DFT results

| formula | space group | theory | remark | maximum zone-center phonon frequency (no LO-TO splitting) [cm^-1] |
|---|---|---|---|---|
| Ga4P3As | P3m1 | r2SCAN | without LO-TO splitting | 382 |